Calculated properties

## α-Al₂O₃, Si at the Al position, charge state -1
DFT (r2SCAN) results
average Bader charge of 3 Al atoms 4.0 Å from the defect center: 2.50 e
net atomic charge from Bader analysis for one O atom 4.5 Å from the center of the defect: -1.67 e

## bare NiAl(110), surface Al atom (bonded to 6 Ni and 2 Al, and to C of the adsorbate; 0.2 Å above the adsorbate-free surface's top heavy atom) beside intact adsorbed CF3, coverage 1.08 per nm²
r²SCAN on r²SCAN+rVV10 geometries results
remark: at best metastable, as a reacted form is lower
atoms-in-molecules (AIM) charge on Al in the ground state: 1.79 e
Bader charge on core-ionised Al, counting the hole's positive charge: 0.42 e

## wurtzite AlN [P63mc], Mg on Al's site next to a vacancy of N, charge +2
DFT (r2SCAN) results
average Bader charge of 2 Al atoms 3.6 Å from the defect center: 2.40 e
average Bader charge of 2 Al atoms 3.8 Å from the defect center: 2.40 e
average Bader charge of 2 N atoms 4.0 Å from the defect center: -2.40 e
net atomic charge from Bader analysis for one N atom 5.2 Å from the center of the defect: -2.44 e